First-principles data

Crystal  Symmetry  Method  Remark  Formation energy from the elements [eV per atom]
Ga2Al3As5  R3m  r²SCAN+D3(BJ)  -  -0.54
AgCu4Al5  C2/m, monoclinic  PBEsol+D3  doubtful: it includes the strain energy of another functional's geometry  -0.20
Nd2Cu9Mn3As7  Pm, monoclinic  PBE  -  -0.32
Nb4CP3  P3m1  LDA  -  -0.76
Hf4Zr3N7  R-3m  PET-OMAD-S (machine-learned potential)  -  -1.96
Al3P2As  I-4m2, tetragonal  PBE  -  -0.62
Y2ScGaN4  Cm  r2SCAN  -  -1.47
TaTi3Si3Ge  Pm, monoclinic  rSCAN  doubtful: it includes the strain energy of another functional's geometry  -0.43
Li8SrCdB4O12  P2/m, monoclinic  PBE  -  -2.28
Sc2Se3  R-3m, rhombohedral  LDA  -  -1.73
NaAgSe  P4/nmm, tetragonal  PBE  -  -0.62
GaTaC2  P6_3mc, hexagonal  RPBE  doubtful: it includes the strain energy of another functional's geometry  0.22
HfMoN2  P3m1  SCAN  doubtful: it includes the strain energy of another functional's geometry  -0.98
MoReS4  P-6m2, hexagonal  SevenNet-l3i5 (machine-learned potential)  doubtful: it includes the strain energy of another functional's geometry  -0.59
PbZnTe2  R-3m, rhombohedral  LDA  doubtful: it includes the strain energy of another functional's geometry  -0.22
W3SnS5Se3  P3m1, trigonal  PBE+D3(BJ)  -  -0.58